Computed values

| compound | case | method | remark | C_Q(¹⁷O) [MHz] |
|---|---|---|---|---|
| amorphous phase of InGaZnO4 (3 K/ps quench) | O atom (bonded to 1 In, 1 Ga and 1 Zn; 3.30 Å from the defect) at an O vacancy holding one H (charge -1; as H on metal; the missing O was bonded to 2 In, 1 Ga and 1 Zn; nearest metals In at 1.3 Å, In at 2.1 Å, Ga at 2.3 Å, Zn at 2.7 Å and Ga at 3.4 Å) | HSE06 on r2SCAN geometries | such values missed their lab check; a learned potential made the glass; metals trap two of the electrons, and in HSE06 such forms are almost never as stable as charge +1 | 4.56 |